Computed values

With RPBE//rev-vdW-DF2, we obtain for the reaction Ru(tmm)(CO)3* → Ru(tmm)(CO)2* + CO* on Al-terminated RuAl(100) precovered with 1.9 tmm per nm² (1.61 nm² cell, tmm: trimethylenemethane) an energy of the activated complex relative to the reactant in the gas phase of 0.88 eV.
With RPBE//rev-vdW-DF2, we obtain for Ti(C₆H₆)₂* splitting into Ti(C₆H₆)* and C₆H₆* on the (111) facet of C54-TiSi₂, Si-terminated, with 13.2 H per nm² preadsorbed (surface cell area 1.82 nm²) (remark: the layer has a lower arrangement that the search missed; the surface itself rearranges; counts from the reactant's rearranged layer; the search may have missed a lower arrangement of the layer; may include a further rebuilding of the surface; any barrier to entering the layer is left out; DFT didn't follow the whole path; the saddle is mainly another motion than the bond's breaking) an energy of the activated complex relative to the reactant in the gas phase of 1.51 eV.
With optB88-vdW//rev-vdW-DF2, we obtain for the decomposition of Nb(CH₃)₃Cl₂* to Nb(CH₂)(CH₃)₂Cl₂* + H* over silicon-terminated NbSi₂(101̄2) with preadsorbed chlorine (7.8 atoms/nm²) (surface cell area 1.53 nm²) (remark: the same calculation in rev-vdW-DF2 missed its lab check on clean surfaces' barriers; the layer has a lower arrangement that the search missed; the surface itself rearranges; the layer rearranges into a higher form than its reference, and a lower one may exist) an energy of the activated complex relative to the reactant in the gas phase of 1.37 eV.
With rev-vdW-DF2, we obtain for SiH₃N(CH₃)₂* → N(CH₃)₂* + SiH₃* on the Co/Si-terminated CoSi(100) surface with 20.5 preadsorbed Co atoms/nm² (surface cell area 1.17 nm²) (remark: this method missed its lab check on clean surfaces' barriers; only an estimate, as no saddle converged; a reactant or product has no intact minimum) an energy of the activated complex relative to the reactant in the gas phase of -1.83 eV and a transition-state destabilization relative to the clean surface, both energies referenced to the gas (positive = less stable) of -0.79 eV.
With optB88-vdW//rev-vdW-DF2, we obtain for HCl* → Cl* + H* on mixed Al/Rh-terminated RhAl(110), Cl-precovered at 6.9 per nm² (surface cell area 1.01 nm²) (remark: the same calculation in rev-vdW-DF2 missed its lab check on clean surfaces' barriers; any barrier to entering the layer is left out) an energy of the activated complex relative to the reactant in the gas phase of -0.08 eV.
With optB88-vdW//rev-vdW-DF2, we obtain for the reaction CH3OH* → CH3* + OH* on Mo(110) precovered with 1.7 C6H6 per nm² (1.75 nm² cell) (remark: the same calculation in rev-vdW-DF2 missed its lab check on clean surfaces' barriers; the program warned about an electronic state; any barrier to entering the layer is left out) an energy of the activated complex relative to the reactant in the gas phase of 0.13 eV.
With r2SCAN+rVV10//rev-vdW-DF2, we obtain for the reaction HCOOH* → HCOO* + H* on Rh(211) precovered with 1.7 (EtCp) per nm² (1.78 nm² cell) (remark: the same calculation in rev-vdW-DF2 missed its lab check on clean surfaces' barriers; any barrier to entering the layer is left out; the slab's lower magnetic state isn't used) an energy of the activated complex relative to the reactant in the gas phase of -0.94 eV.
Calculations on the reaction Ru(C6H6)(chd)* → Ru(cyclo[CCHCHCHCHCH])(chd)* + H* on Ru(10-15) precovered with 5.9 O per nm² (1.69 nm² cell, chd: 1,3-cyclohexadiene) with rev-vdW-DF2 (remark: this method missed its lab check on clean surfaces' barriers; the layer rearranges into a higher form than its reference, and a lower one may exist; the search may have missed a lower arrangement of the layer) yield an energy of the activated complex relative to the reactant in the gas phase of -2.72 eV and a transition-state destabilization relative to the clean surface, both energies referenced to the gas (positive = less stable) of 1.12 eV.
Calculations on the reaction Ir(hfac)(CO)2* → Ir(CF3C(O)CC(CF3)O)(CO)2* + H* on Ir(111) precovered with 23.0 B per nm² (1.61 nm² cell, hfac: hexafluoroacetylacetonate) with r2SCAN+rVV10//rev-vdW-DF2 (remark: the same calculation in rev-vdW-DF2 missed its lab check on clean surfaces' barriers; the layer has a lower arrangement that the search missed; the surface itself rearranges; the layer rearranges into a higher form than its reference, and a lower one may exist; the search may have missed a lower arrangement of the layer) yield an energy of the activated complex relative to the reactant in the gas phase of -2.02 eV and a transition-state destabilization relative to the clean surface, both energies referenced to the gas (positive = less stable) of 0.55 eV.
Calculations on the reaction SiH3N(CH3)2* → N(CH3)2* + SiH3* on Ru/Si-terminated CsCl-type RuSi(110) precovered with 12.3 F per nm² (surface cell area 0.97 nm²) with r2SCAN+rVV10//rev-vdW-DF2 (remark: the same calculation in rev-vdW-DF2 missed its lab check on clean surfaces' barriers; the layer has a lower arrangement that the search missed; the surface itself rearranges; counts from the reactant's rearranged layer; the top may be too high, as its layer is in a higher form than the reactant's; may include a further rebuilding of the surface; only an estimate, as no saddle converged) yield an energy of the activated complex relative to the reactant in the gas phase of 4.90 eV and a transition-state destabilization relative to the clean surface, both energies referenced to the gas (positive = less stable) of 6.08 eV.
Calculations on the decomposition of surface-bound SiH₃Cl to surface-bound SiH₃ and Cl on Si-terminated TaSi₂(101̄2) bearing an Cl precoverage of 9.2 per nm² (surface cell area 1.53 nm²) with r2SCAN+rVV10//rev-vdW-DF2 (remark: the same calculation in rev-vdW-DF2 missed its lab check on clean surfaces' barriers; the layer has a lower arrangement that the search missed; the barrier may be too high, as the path starts above the reactants' lowest state; the surface itself rearranges; counts from the reactant's rearranged layer; the top may be too high, as its layer is in a higher form than the reactant's; may include a further rebuilding of the surface; the layer is metastable) yield an energy of the activated complex relative to the reactant in the gas phase of 2.73 eV.
Calculations on the reaction SiI₃N(C(CH₃)(NCH₃))(CH₃)* → SiI₂N(C(CH₃)(NCH₃))(CH₃)* + I* on Ni/Si-terminated NiSi(010) (axes b < a < c) with RPBE//rev-vdW-DF2 (remark: may include a sideways shift of the top layer, which this method favours) yield an energy of the activated complex relative to the reactant in the gas phase of 0.44 eV.
Calculations on Al(CH₃)₂F* → Al(CH₃)₂* + F* on Pt(111) with RPBE//rev-vdW-DF2 (remark: the barrier may be far too high, as the path may not begin at the reactant's lowest pose; a reactant or product has no intact minimum) yield an energy of the activated complex relative to the reactant in the gas phase of 0.41 eV.
Calculations on SiHCl₃* → SiCl₃* + H* on the Si-terminated tetragonal WSi₂(112) surface with 9.6 CO/nm² preadsorbed (surface cell area 1.24 nm²) with r2SCAN+rVV10//rev-vdW-DF2 (remark: the same calculation in rev-vdW-DF2 missed its lab check on clean surfaces' barriers; the layer has a lower arrangement that the search missed; the barrier may be far too high, as the path may not begin at the reactant's lowest pose; the saddle has no imaginary mode on a rigid slab; a structure isn't fully relaxed; the surface itself rearranges; counts from the reactant's rearranged layer; the top may be too high, as its layer is in a higher form than the reactant's; the search may have missed a lower arrangement of the layer; may include a further rebuilding of the surface; the layer is metastable; the saddle is mainly another motion than the bond's breaking) yield an energy of the activated complex relative to the reactant in the gas phase of 1.20 eV and a transition-state destabilization relative to the clean surface, both energies referenced to the gas (positive = less stable) of 1.09 eV.
With rev-vdW-DF2, we obtain for the reaction H2* → 2 H* on Al-terminated γ-TiAl(110) precovered with 10.2 CH3 per nm² (1.37 nm² cell) (remark: this method missed its lab check on clean surfaces' barriers; the layer has a lower arrangement that the search missed; the surface itself rearranges; counts from the reactant's rearranged layer; may include a further rebuilding of the surface) an energy of the activated complex relative to the reactant in the gas phase of 1.19 eV and a transition-state destabilization relative to the clean surface, both energies referenced to the gas (positive = less stable) of 0.34 eV.
With rev-vdW-DF2, we obtain for the reaction Mo(N(CH3)2)4* → Mo(N(CH3)2)3* + N(CH3)2* on Si-terminated tetragonal MoSi2(112) precovered with 4.8 H per nm² (1.65 nm² cell) (remark: this method missed its lab check on clean surfaces' barriers; the saddle has no imaginary mode on a rigid slab; the surface itself rearranges; any barrier to entering the layer is left out) an energy of the activated complex relative to the reactant in the gas phase of -2.76 eV.
Calculations on the reaction AlH3(N(CH3)3)* → AlH2(N(CH3)3)* + H* on Al/Cu-terminated θ-CuAl2(101) with rev-vdW-DF2 (remark: this method missed its lab check; the path may not begin at the reactant's pose; it probably has a faster way to split) yield an energy of the activated complex relative to the reactant in the gas phase of -0.97 eV.
Calculations on the SiH₃CH₃* → SiH₂CH₃* + H* elementary reaction on Si-terminated PtSi ((011) facet, axes b < a < c) with an F precoverage of 5.1 per nm² (surface cell area 1.58 nm²) with rev-vdW-DF2 (remark: this method missed its lab check on clean surfaces' barriers; any barrier to entering the layer is left out) yield an energy of the activated complex relative to the reactant in the gas phase of -0.03 eV.
With optB88-vdW//rev-vdW-DF2, we obtain for the dissociation of Al(CH₃)₂Cl* into Al(CH₃)Cl* and CH₃* on the Al/Sc-terminated Al₃Sc(111) surface precovered with 10.3 Sc atoms per nm² (surface cell area 1.16 nm²) (remark: the same calculation in rev-vdW-DF2 missed its lab check on clean surfaces' barriers; the barrier may be too high, as the path starts above the reactants' lowest state) an energy of the activated complex relative to the reactant in the gas phase of -2.34 eV.
Calculations on the reaction AlI3* → AlI2* + I* on Al/Co-terminated CoAl(110) precovered with 3.3 PF3 per nm² (0.91 nm² cell) with optB88-vdW//rev-vdW-DF2 (remark: the same calculation in rev-vdW-DF2 missed its lab check on clean surfaces' barriers; the layer rearranges into a higher form than its reference, and a lower one may exist) yield an energy of the activated complex relative to the reactant in the gas phase of -1.83 eV and a transition-state destabilization relative to the clean surface, both energies referenced to the gas (positive = less stable) of 1.45 eV.
Calculations on loss of one I from SiI₃OC(CH₃)(CHC(CH₃)(O))* to form SiI₂OC(CH₃)(CHC(CH₃)(O))* and I* on mixed Co/Si-terminated CoSi₂(110) with optB88-vdW//rev-vdW-DF2 (remark: the same calculation in rev-vdW-DF2 missed its lab check; the saddle has no imaginary mode on a rigid slab) yield an energy of the activated complex relative to the reactant in the gas phase of -2.01 eV.
Calculations on the decomposition of AlH(CH₃)₂* to Al(CH₃)₂* + H* over Al/Ir-terminated IrAl(110) in the presence of preadsorbed atomic fluorine (9.8 atoms/nm²) (surface cell area 1.02 nm²) with r2SCAN+rVV10//rev-vdW-DF2 (remark: the same calculation in rev-vdW-DF2 missed its lab check on clean surfaces' barriers; the layer has a lower arrangement that the search missed; the saddle has no imaginary mode on a rigid slab; the surface itself rearranges; the layer rearranges into a higher form than its reference, and a lower one may exist; the search may have missed a lower arrangement of the layer; may include a further rebuilding of the surface) yield an energy of the activated complex relative to the reactant in the gas phase of -4.32 eV.
With r2SCAN+rVV10//rev-vdW-DF2, we obtain for the reaction HCl* → Cl* + H* on Ni-terminated δ-Ni2Si(100) (axes b < a < c) precovered with 3.8 SiCl per nm² (surface cell area 1.05 nm²) (remark: the same calculation in rev-vdW-DF2 missed its lab check on clean surfaces' barriers; any barrier to entering the layer is left out) an energy of the activated complex relative to the reactant in the gas phase of -0.72 eV.
With rev-vdW-DF2, we obtain for the reaction SiHCl3* → SiHCl2* + Cl* on Si-terminated Mo3Si(110) precovered with 3.7 PF3 per nm² (1.35 nm² cell) (remark: this method missed its lab check on clean surfaces' barriers; a lower path, on which other bonds change too, may exist; any barrier to entering the layer is left out) an energy of the activated complex relative to the reactant in the gas phase of 0.11 eV.